Calculated properties

| Formula | Space group | Theory | −ε1/ε2 at 300 nm | Optical reflectivity at a wavelength of 300 nm [%] | Daylight transmittance at a film thickness of 10 nm [%] | Polarization contrast in reflectance at 300 nm [points] |
|---|---|---|---|---|---|---|
| 6R-CaGe2 | R-3m | DFT-r2SCAN | 0.23 | 54 | 21 | 22 |